Within PBEsol, CaLi4N2 in I4_1/amd, No. 141 (ε_biax = +1.2% in the (001) plane) is found to have an energy difference ΔE with respect to the unstrained lattice of 1.313 meV per atom and a direction-averaged in-plane stress σip (positive for tension) of 1.680 GPa.
Within PET-OMAD-S (machine-learned potential), pyrochlore La2Ti2O7 in Fd-3m (+3% uniaxial strain along [110], other dimensions held) is found to have an energy difference ΔE with respect to the unstrained lattice of 6.219 meV per atom and a uniaxial tensile stress (negative in compression) of 4.438 GPa.
Within r²SCAN, ordered In0.75Ga0.25Sb0.25P0.75 in R3m, No. 160 (ε_biax = -1.5% in the (0001) plane) is found to have an energy difference ΔE with respect to the unstrained lattice of 5.011 meV per atom and a direction-averaged in-plane stress σip (positive for tension) of -2.060 GPa.
Within PBEsol, shandite-type Pb2Pd3S2 (uniaxial [11-20] strain of +1%) is found to have an energy difference ΔE with respect to the unstrained lattice of 0.256 meV per atom and a uniaxial tensile stress (negative in compression) of 0.457 GPa.